First-principles data

According to r2SCAN meta-GGA, Cr<sub>6</sub>MnFe (P4/mmm) has an interband imaginary permittivity ε″ at 0.5 eV of 29, an interband imaginary permittivity ε″ at 0.75 eV of 28, an interband imaginary permittivity ε″ at 1 eV of 23, an interband imaginary permittivity ε″ at 1.25 eV of 19, an interband imaginary permittivity ε″ at 1.5 eV of 20 and an interband imaginary permittivity ε″ at 2 eV of 24.
According to r2SCAN meta-GGA, Au<sub>4</sub>GaSn<sub>2</sub>Sb (P2/m) has an interband imaginary permittivity ε″ at 3 eV of 7.0 and an interband imaginary permittivity ε″ at 5 eV of 3.3.
At the r2SCAN meta-GGA level, CaRhAsF (P4/nmm) shows an interband imaginary permittivity ε″ at 0.5 eV of 9.6, an interband imaginary permittivity ε″ at 0.75 eV of 6.9, an interband imaginary permittivity ε″ at 1 eV of 7.5, an interband imaginary permittivity ε″ at 1.25 eV of 5.6, an interband imaginary permittivity ε″ at 1.5 eV of 3.4 and an interband imaginary permittivity ε″ at 2 eV of 5.0.
According to r2SCAN meta-GGA, Ca<sub>2</sub>Cu<sub>3</sub>Ge<sub>5</sub> (Ibam) has an interband imaginary permittivity ε″ at 3 eV of 17 and an interband imaginary permittivity ε″ at 5 eV of 8.0.
At the r2SCAN meta-GGA level, HgZnO2 (I-42d) shows an interband imaginary permittivity ε″ at 3 eV of 2.6 and an interband imaginary permittivity ε″ at 5 eV of 1.4.
At the r²SCAN+rVV10 level, GeIrSe4 (C2/m) shows an interband imaginary permittivity ε″ at 3 eV of 12 and an interband imaginary permittivity ε″ at 5 eV of 9.4.
At the r2SCAN meta-GGA level, PdCu<sub>5</sub>Zn<sub>2</sub> (Pbam) shows an interband imaginary permittivity ε″ at 3 eV of 7.1 and an interband imaginary permittivity ε″ at 5 eV of 6.4.
According to r²SCAN+rVV10, BaAuP (P63/mmc) has an interband imaginary permittivity ε″ at 0.5 eV of 16, an interband imaginary permittivity ε″ at 0.75 eV of 12, an interband imaginary permittivity ε″ at 1 eV of 6.7, an interband imaginary permittivity ε″ at 1.25 eV of 6.1, an interband imaginary permittivity ε″ at 1.5 eV of 7.4 and an interband imaginary permittivity ε″ at 2 eV of 10.
At the r2SCAN meta-GGA level, RhGeSb (P2<sub>1</sub>/c) shows an interband imaginary permittivity ε″ at 0.5 eV of 75, an interband imaginary permittivity ε″ at 0.75 eV of 41, an interband imaginary permittivity ε″ at 1 eV of 31, an interband imaginary permittivity ε″ at 1.25 eV of 20, an interband imaginary permittivity ε″ at 1.5 eV of 13 and an interband imaginary permittivity ε″ at 2 eV of 14.
According to r²SCAN+rVV10, RhHfTe<sub>4</sub> (P2/m) has an interband imaginary permittivity ε″ at 3 eV of 10 and an interband imaginary permittivity ε″ at 5 eV of 7.9.
At the r2SCAN meta-GGA level, YRh<sub>12</sub>B<sub>6</sub> (R-3m) shows an interband imaginary permittivity ε″ at 0.5 eV of 90, an interband imaginary permittivity ε″ at 0.75 eV of 48, an interband imaginary permittivity ε″ at 1 eV of 39, an interband imaginary permittivity ε″ at 1.25 eV of 36, an interband imaginary permittivity ε″ at 1.5 eV of 34 and an interband imaginary permittivity ε″ at 2 eV of 27.
At the r2SCAN meta-GGA level, Mg<sub>14</sub>NiBi (P-6m2) shows an interband imaginary permittivity ε″ at 3 eV of 6.2 and an interband imaginary permittivity ε″ at 5 eV of 1.3.